{"formula": "orthorhombic zirconium disilicide", "sg": "Cmcm, No. 63", "case": "interstitial palladium (Pd_i) diffusion, lattice parameters ordered b > a > c", "xc": "r²SCAN", "q_Bader(Pd) at the transition state [e]": -1.23, "transition-state palladium magnetic moment [μB]": 0, "relaxation volume at the saddle point [Å3]": 18.4, "closest Pd-Si contact in the saddle-point configuration [Å]": 2.29, "closest Pd-Zr contact in the saddle-point configuration [Å]": 2.80}
{"formula": "MoP", "sg": "P-6m2", "case": "interstitial Pd", "xc": "r²SCAN", "QTAIM atomic charge q(Pd) [e]": -0.83, "local magnetic moment on Pd [μB]": 0, "relaxation volume ΔV_rel [Å3]": 20.9, "closest Pd-P contact [Å]": 2.14, "closest Pd-Mo contact [Å]": 2.61}